We ran transition-state theory on optB88-vdW//r2SCAN+rVV10 on the reaction [C4H9S]* + HfCl4 → Cl* + [C4H9S]HfCl3* at a full inhibitor layer of butanethiol (bound by BuSH → C4H9S* + ½ H2; 6.1 per nm²), less one molecule per cell, on clean W(110) (supercell area 1.48 nm², p_gas = 10 Pa) (remark: not checked against measurements; from a constrained structure, not a true saddle; the reference layer relaxed to a lower form; the top may be a constrained point on the way into the layer; with estimated vibrations) and found that its Arrhenius activation energy for reaction from the adsorbed state (250 °C) is 0.59 eV, its log k (base 10, k in s⁻¹) for the surface reaction from the adsorbed state at 250 °C is 5.9, its log10 kr (reverse reaction, kr in s⁻¹) at 250 °C is 3.6 and its log₁₀ of the forward reaction rate per surface site (s⁻¹) at 250 °C, back reaction ignored is -1.9.
When the reaction O-H* + Ir(acac)3 → O-Ir(acac)2* + Hacac (Ir(acac)3 = tris(acetylacetonato)iridium) at a full inhibitor layer of (dimethylamino)trimethylsilane (bound by SiMe3(NMe2) + H* → SiC3H9* + C2H7N; 2.8 per nm²), less one molecule per cell, on amorphous SiO₂ surface with an OH density of 4.1 nm⁻² (supercell area 1.45 nm², p_gas = 10 Pa) is calculated with transition-state theory on rev-vdW-DF2//r2SCAN+rVV10 (remark: not checked against measurements; from a constrained structure, not a true saddle; one patch of a glass that a learned potential made; the slab has a lower form; the top may be a constrained point on the way into the layer; with estimated vibrations), the Arrhenius activation energy for reaction from the adsorbed state (250 °C) is 1.65 eV, the log k (base 10, k in s⁻¹) for the surface reaction from the adsorbed state at 250 °C is -5.4, the log10 kr (reverse reaction, kr in s⁻¹) at 250 °C is 10.3 and the lg of the reactive collision probability at the surface at 250 °C is -18.8.
We ran transition-state theory on rev-vdW-DF2//r2SCAN+rVV10 on the reaction O-H* + Hf(MeCp)2Me(OMe) → O-Hf(MeCp)2(OMe)* + CH4 (Hf(MeCp)2Me(OMe) = methoxo(methyl)bis(methylcyclopentadienyl)hafnium) on TiN(111) covered by a complete O layer continuing the N sublattice, with H on one third of the O atoms (supercell area 1.62 nm², p_gas = 10 Pa) (remark: this method missed its lab check on sticking probabilities; a lower path may exist) and found that its Arrhenius activation energy for reaction from the adsorbed state (250 °C) is 0.89 eV, its log k (base 10, k in s⁻¹) for the surface reaction from the adsorbed state at 250 °C is 3.8, its log10 kr (reverse reaction, kr in s⁻¹) at 250 °C is -3.8 and its lg of the reactive collision probability at the surface at 250 °C is -6.2.
When the reaction O-H* + ZrCp(NMe2)3 → O-Zr(C5H5)(NMe2)2* + HNMe2 (ZrCp(NMe2)3 = (cyclopentadienyl)tris(dimethylamido)zirconium) at a full inhibitor layer of (dimethylamino)trimethylsilane (bound by SiMe3(NMe2) + H* → SiC3H9* + C2H7N; 2.5 per nm²) on amorphous HfO₂ surface with an OH density of 6.7 nm⁻² (supercell area 1.19 nm², p_gas = 10 Pa) is calculated with transition-state theory on r2SCAN+rVV10 (remark: not checked against measurements; a surface atom is drawn up, over an unknown barrier; an unconfirmed saddle; one patch of a glass that a learned potential made; with estimated vibrations), the Arrhenius activation energy for reaction from the adsorbed state (250 °C) is 2.05 eV, the log10 of the pre-exponential factor for the reaction from the adsorbed state in s⁻¹ at 250 °C is 9.7, the log k (base 10, k in s⁻¹) for the surface reaction from the adsorbed state at 250 °C is -10.0, the log10 kr (reverse reaction, kr in s⁻¹) at 250 °C is 4.7 and the lg of the reactive collision probability at the surface at 250 °C is -22.6.
When the reaction Ru(chd)(CO)3 → Ru(CO)3* + chd* (Ru(chd)(CO)3 = tricarbonyl(1,3-cyclohexadiene)ruthenium) at a full inhibitor layer of butanethiol (bound by BuSH → C4H9S* + ½ H2; 6.1 per nm²) on bare Cu(111) (1.48 nm² cell, gas at 10 Pa) is calculated with transition-state theory on optB88-vdW//r2SCAN+rVV10 (remark: not checked against measurements; a surface atom is drawn up, over an unknown barrier; from a constrained structure, not a true saddle; its electronic state is in doubt; the top may be a constrained point on the way into the layer; with estimated vibrations), the Arrhenius activation energy for reaction from the adsorbed state (250 °C) is 3.36 eV, the log k (base 10, k in s⁻¹) for the surface reaction from the adsorbed state at 250 °C is -19.8 and the lg of the reactive collision probability at the surface at 250 °C is -33.9.
When the reaction O-H* + ZnEt2 → O-ZnEt* + C2H6 (ZnEt2 = diethylzinc) at a full inhibitor layer of (dimethylamino)trimethylsilane (bound by SiMe3(NMe2) + H* → SiC3H9* + C2H7N; 2.7 per nm²), less one molecule per cell, on amorphous Al₂O₃ surface with an OH density of 7.2 nm⁻² (supercell area 1.11 nm², p_gas = 10 Pa) is calculated with transition-state theory on rev-vdW-DF2//r2SCAN+rVV10 (remark: not checked against measurements; one patch of a glass that a learned potential made; the slab has a lower form; with estimated vibrations), the Arrhenius activation energy for reaction from the adsorbed state (250 °C) is 0.41 eV, the log k (base 10, k in s⁻¹) for the surface reaction from the adsorbed state at 250 °C is 9.2, the log10 kr (reverse reaction, kr in s⁻¹) at 250 °C is -4.7, the Arrhenius-form activation energy for release of the gaseous product from the surface at 250 °C is 0.28 eV, the log10 k_des (k_des in s⁻¹) for the gaseous product at 250 °C is 12.3 and the lg of the reactive collision probability at the surface at 250 °C is -0.4.
We ran transition-state theory on rev-vdW-DF2//r2SCAN+rVV10 on the reaction N-H* + NiCp2 → N-Ni(C5H5)* + CpH (NiCp2 = bis(cyclopentadienyl)nickel) on a-Si₃N₄ with an areal density of 4.3 per nm² for NH₂ and 4.3 per nm² for NH (supercell area 1.16 nm², p_gas = 10 Pa) (remark: this method missed its lab check on sticking probabilities; a lower path may exist; a spin crossing wasn't calculated; its edge-sharing tetrahedra may be unusually reactive; one patch of a glass that a learned potential made; the slab has a lower form) and found that its Arrhenius activation energy for reaction from the adsorbed state (250 °C) is 1.02 eV, its log k (base 10, k in s⁻¹) for the surface reaction from the adsorbed state at 250 °C is 0.3, its log10 kr (reverse reaction, kr in s⁻¹) at 250 °C is 7.4 and its lg of the reactive collision probability at the surface at 250 °C is -11.2.
When the reaction HfCp(NMe2)3 → C11H22HfN3* + H* (by C-H scission; HfCp(NMe2)3 = (cyclopentadienyl)tris(dimethylamido)hafnium) on bare W-terminated (0001) surface of WC (supercell area 0.88 nm², p_gas = 10 Pa) is calculated with transition-state theory on rev-vdW-DF2//r2SCAN+rVV10 (remark: this method missed its lab check on sticking probabilities; crowded by its periodic images), the Arrhenius activation energy for reaction from the adsorbed state (250 °C) is 0.40 eV, the log k (base 10, k in s⁻¹) for the surface reaction from the adsorbed state at 250 °C is 9.2, the log10 kr (reverse reaction, kr in s⁻¹) at 250 °C is -4.6 and the lg of the reactive collision probability at the surface at 250 °C is 0.0.
When the reaction Ge-H* + Hf(NEtMe)4 → Ge-Hf(NEtMe)3* + HNEtMe (Hf(NEtMe)4 = tetrakis(ethylmethylamido)hafnium) on Si0.5Ge0.5(100)-(2×1), with one H on each dimer atom (1.22 nm² cell, gas at 10 Pa) is calculated with transition-state theory on optB88-vdW//r2SCAN+rVV10 (remark: r2SCAN+rVV10 missed its lab check on sticking probabilities; crowded by its periodic images; one random arrangement of the alloy), the Arrhenius activation energy for reaction from the adsorbed state (250 °C) is 0.31 eV, the log k (base 10, k in s⁻¹) for the surface reaction from the adsorbed state at 250 °C is 10.1, the log10 kr (reverse reaction, kr in s⁻¹) at 250 °C is 12.4 and the lg of the reactive collision probability at the surface at 250 °C is -0.2.
We ran transition-state theory on optB88-vdW//r2SCAN+rVV10 on the reaction C3H7O* + H2 → iPrOH + H* at a full inhibitor layer of isopropanol (bound by iPrOH → C3H7O* + ½ H2; 3.8 per nm²) on clean Ru(0001) (supercell area 1.57 nm², p_gas = 10 Pa) (remark: r2SCAN+rVV10 missed its lab check on layers' densities and losses; a lower path may exist; the adsorbed molecule has a nearly broken bond) and found that its Arrhenius activation energy for reaction from the adsorbed state (250 °C) is 0.53 eV and its log k (base 10, k in s⁻¹) for the surface reaction from the adsorbed state at 250 °C is 7.6.
When the reaction Mo(cht)(CO)3 → C10H7MoO3* + H* (by C-H scission, and then H2O leaves to the gas, taking the surface's OH with it; Mo(cht)(CO)3 = tricarbonyl(cycloheptatriene)molybdenum) on w-CoO(0001) with a bridging OH density of 5.7 × 10¹⁴ cm⁻² (Co native oxide model) (supercell area 1.40 nm², p_gas = 10 Pa) is calculated with transition-state theory on r2SCAN+rVV10 (remark: this method missed its lab check on sticking probabilities; a lower path may exist; includes a rearrangement of the surface; the adsorbed molecule has a nearly broken bond), the Arrhenius activation energy for reaction from the adsorbed state (250 °C) is 1.43 eV, the log10 of the pre-exponential factor for the reaction from the adsorbed state in s⁻¹ at 250 °C is 12.3 and the log k (base 10, k in s⁻¹) for the surface reaction from the adsorbed state at 250 °C is -1.5.
We ran transition-state theory on optB88-vdW//r2SCAN+rVV10 on the reaction O-H* + MoF6 → O-MoF5* + HF on GaN(0001) surface terminated by OH on three quarters of the top Ga and by H₂O on the remaining quarter (supercell area 1.05 nm², p_gas = 10 Pa) (remark: r2SCAN+rVV10 missed its lab check on sticking probabilities; a higher saddle may lie on the way; includes a surface proton's move; the polar slab has an unscreened field; the slab has a lower form) and found that its Arrhenius activation energy for reaction from the adsorbed state (250 °C) is 0.53 eV and its log k (base 10, k in s⁻¹) for the surface reaction from the adsorbed state at 250 °C is 8.7.
When the reaction Ru(C6H6)(chd·H)* + H2 → Ru(chd·H)(H2)* + C6H6 on amorphous MoO3 with 4.1 OH per nm² (a model of molybdenum's native oxide), carrying the product of O-H* + Ru(C6H6)(chd) → O-Ru(C6H6)(chd·H)* (1.46 nm² cell, gas at 10 Pa) is calculated with transition-state theory on optB88-vdW//r2SCAN+rVV10 (remark: not checked against measurements; a lower path may exist; from a constrained structure, not a true saddle; its electronic state is in doubt; one patch of a glass that a learned potential made; the precursor's own reaction is doubtful; with estimated vibrations), the Arrhenius activation energy for reaction from the adsorbed state (250 °C) is 1.39 eV, the log k (base 10, k in s⁻¹) for the surface reaction from the adsorbed state at 250 °C is -2.0 and the lg of the reactive collision probability at the surface at 250 °C is -15.0.
We ran transition-state theory on r2SCAN+rVV10 on the reaction O-H* + MoO2(acac)2 → O-MoO2(acac)* + Hacac (MoO2(acac)2 = bis(acetylacetonato)dioxomolybdenum) on native copper oxide modeled as Cu₂O(100) with 5.6 bridging OH nm⁻² (supercell area 1.43 nm², p_gas = 10 Pa) (remark: this method missed its lab check on sticking probabilities; a lower path may exist; crowded by its periodic images; the saddle covers only part of the step) and found that its Arrhenius activation energy for reaction from the adsorbed state (250 °C) is 0.72 eV, its log10 of the pre-exponential factor for the reaction from the adsorbed state in s⁻¹ at 250 °C is 12.9, its log k (base 10, k in s⁻¹) for the surface reaction from the adsorbed state at 250 °C is 6.0 and its lg of the reactive collision probability at the surface at 250 °C is -0.1.
We ran transition-state theory on rev-vdW-DF2//r2SCAN+rVV10 on the reaction WF5* + H2 → WHF4* + HF on disordered RuO2 layer on Ru(0001), with 3.8 OH per nm² (a model of ruthenium's native oxide), carrying the product of WF6 → WF5* + F* (with further changes of bonds) (supercell area 1.57 nm², p_gas = 10 Pa) (remark: not checked against measurements; its electronic state is in doubt; one patch of a glass that a learned potential made; the precursor's own reaction is doubtful) and found that its Arrhenius activation energy for reaction from the adsorbed state (250 °C) is 1.52 eV, its log k (base 10, k in s⁻¹) for the surface reaction from the adsorbed state at 250 °C is -3.8, its log10 kr (reverse reaction, kr in s⁻¹) at 250 °C is 10.5 and its lg of the reactive collision probability at the surface at 250 °C is -17.1.
When the reaction [C4H9S]* + HfCl4 → Cl* + [C4H9S]HfCl3 at a full inhibitor layer of butanethiol (bound by BuSH + NH2* → C4H9S* + NH3; 3.4 per nm²), less one molecule per cell, on Si(100)-(2×1) with one Si–NH₂ and one Si–H per dimer and all Si–NH₂ sites along the same edge of the row (supercell area 1.18 nm², p_gas = 10 Pa) is calculated with transition-state theory on HSE06-D3(BJ)//r2SCAN+rVV10 (remark: not checked against measurements; an unconfirmed saddle; with estimated vibrations), the Arrhenius activation energy for reaction from the adsorbed state (250 °C) is 1.39 eV, the log k (base 10, k in s⁻¹) for the surface reaction from the adsorbed state at 250 °C is -0.3, the log10 kr (reverse reaction, kr in s⁻¹) at 250 °C is 7.3 and the lg of the reactive collision probability at the surface at 250 °C is -4.9.
When the reaction O-H* + Mo(cht)(CO)3 → O-Mo(CO)3(cht·H)* (Mo(cht)(CO)3 = tricarbonyl(cycloheptatriene)molybdenum) on amorphous WO3 with 4.1 OH per nm² (a model of tungsten's native oxide) (1.46 nm² cell, gas at 10 Pa) is calculated with transition-state theory on optB88-vdW//r2SCAN+rVV10 (remark: r2SCAN+rVV10 missed its lab check on sticking probabilities; a lower path may exist; one patch of a glass that a learned potential made), the Arrhenius activation energy for reaction from the adsorbed state (250 °C) is 0.86 eV, the log k (base 10, k in s⁻¹) for the surface reaction from the adsorbed state at 250 °C is 4.3, the log10 kr (reverse reaction, kr in s⁻¹) at 250 °C is 2.9 and the log₁₀ of the forward reaction rate per surface site (s⁻¹) at 250 °C, back reaction ignored is -0.8.
We ran transition-state theory on rev-vdW-DF2//r2SCAN+rVV10 on the reaction Ru(cymene)(chd·H)* + H2 → RuH(cymene)* + chd·H2 on Ru(cymene)(chd)-dosed a-Ta₂O₅, 4.7 OH/nm², i.e. O-H* + Ru(cymene)(chd) → O-Ru(cymene)(chd·H)* (supercell area 1.27 nm², p_gas = 10 Pa) (remark: not checked against measurements; a higher saddle may lie on the way; a lower path may exist; one patch of a glass that a learned potential made; other bonds change too; the saddle may be that of another motion; the slab has a lower form) and found that its Arrhenius activation energy for reaction from the adsorbed state (250 °C) is 1.07 eV, its log k (base 10, k in s⁻¹) for the surface reaction from the adsorbed state at 250 °C is 1.5, its log10 kr (reverse reaction, kr in s⁻¹) at 250 °C is 8.9 and its lg of the reactive collision probability at the surface at 250 °C is -11.7.
When the reaction Ru(EtCp)* + H2 → RuH* + EtCpH on amorphous TiO2 with 4.1 OH per nm², carrying the product of O-H* + Ru(EtCp)(NC4H4) → O-Ru(EtCp)* + pyrrole (1.46 nm² cell, gas at 10 Pa) is calculated with transition-state theory on r2SCAN+rVV10 (remark: not checked against measurements; from a constrained structure, not a true saddle; one patch of a glass that a learned potential made; with estimated vibrations), the Arrhenius activation energy for reaction from the adsorbed state (250 °C) is 1.65 eV, the log10 of the pre-exponential factor for the reaction from the adsorbed state in s⁻¹ at 250 °C is 14.5, the log k (base 10, k in s⁻¹) for the surface reaction from the adsorbed state at 250 °C is -1.4 and the lg of the reactive collision probability at the surface at 250 °C is -15.4.
When the reaction MoCl5 → MoCl4* + Cl* at a full inhibitor layer of pyridine (bound by pyridine → C5H4N* + ½ H2; 5.2 per nm²), less one molecule per cell, on bare c-TaN(100) (distorted) (supercell area 1.54 nm², p_gas = 10 Pa) is calculated with transition-state theory on r2SCAN+rVV10 (remark: not checked against measurements; each molecule is taken to wait as the bound ion; from a constrained structure, not a true saddle; the adsorbed precursor is ionized, so this holds only at about one per cell; the ideal slab's distortion is peculiar to this cell; the top may be a constrained point on the way into the layer; with estimated vibrations), the Arrhenius activation energy for reaction from the adsorbed state (400 °C) is 0.23 eV, the log10 of the pre-exponential factor for the reaction from the adsorbed state in s⁻¹ at 400 °C is 12.2, the log k (base 10, k in s⁻¹) for the surface reaction from the adsorbed state at 400 °C is 10.4 and the log₁₀ of the forward reaction rate per surface site (s⁻¹) at 400 °C, back reaction ignored is 4.1.
We ran transition-state theory on rev-vdW-DF2//r2SCAN+rVV10 on the reaction Mo(NMe2)3* + H2 → MoH(NMe2)2* + HNMe2 on AlN(0001), with NH2 on three in four of the top Al atoms and NH3 on the rest, carrying the product of N-H* + Mo(NMe2)4 → N-Mo(NMe2)3* + HNMe2 (supercell area 1.00 nm², p_gas = 10 Pa) (remark: not checked against measurements; its electronic state is in doubt; the polar slab has an unscreened field; the precursor's own reaction is doubtful; the reference surface relaxed to a lower form) and found that its Arrhenius activation energy for reaction from the adsorbed state (250 °C) is 1.23 eV, its log k (base 10, k in s⁻¹) for the surface reaction from the adsorbed state at 250 °C is -1.9 and its lg of the reactive collision probability at the surface at 250 °C is -14.3.
When the reaction Si2H6 → SiH2(SiH3)* + H* on clean Ge(100)-p(2×2) with buckled dimers (supercell area 1.28 nm², p_gas = 10 Pa) is calculated with transition-state theory on HSE06-D3(BJ)//r2SCAN+rVV10 (remark: r2SCAN+rVV10 missed its lab check on sticking probabilities; a lower path may exist), the Arrhenius activation energy for reaction from the adsorbed state (250 °C) is 0.53 eV, the log k (base 10, k in s⁻¹) for the surface reaction from the adsorbed state at 250 °C is 6.3, the log10 kr (reverse reaction, kr in s⁻¹) at 250 °C is -2.0 and the log₁₀ of the forward reaction rate per surface site (s⁻¹) at 250 °C, back reaction ignored is 1.4.
When the reaction CoCp(CO)2 → Co(C5H5)(CO)* + CO* (CoCp(CO)2 = dicarbonyl(cyclopentadienyl)cobalt) on bare Co(0001) (0.84 nm² cell, gas at 10 Pa) is calculated with transition-state theory on optB88-vdW//r2SCAN+rVV10 (remark: r2SCAN+rVV10 missed its lab check on sticking probabilities; with estimated vibrations), the Arrhenius activation energy for reaction from the adsorbed state (250 °C) is 0.10 eV, the log k (base 10, k in s⁻¹) for the surface reaction from the adsorbed state at 250 °C is 12.3, the log10 kr (reverse reaction, kr in s⁻¹) at 250 °C is 8.0 and the lg of the reactive collision probability at the surface at 250 °C is 0.0.
We ran transition-state theory on rev-vdW-DF2//r2SCAN+rVV10 on the reaction Hf(NMe2)4 → C8H23HfN4* + H* (by C-H scission; Hf(NMe2)4 = tetrakis(dimethylamido)hafnium) on clean C54-TiSi₂(001) surface (supercell area 1.57 nm², p_gas = 10 Pa) (remark: this method missed its lab check on sticking probabilities; the slab has a lower form) and found that its Arrhenius activation energy for reaction from the adsorbed state (250 °C) is 0.78 eV, its log k (base 10, k in s⁻¹) for the surface reaction from the adsorbed state at 250 °C is 5.1 and its log10 kr (reverse reaction, kr in s⁻¹) at 250 °C is 12.1.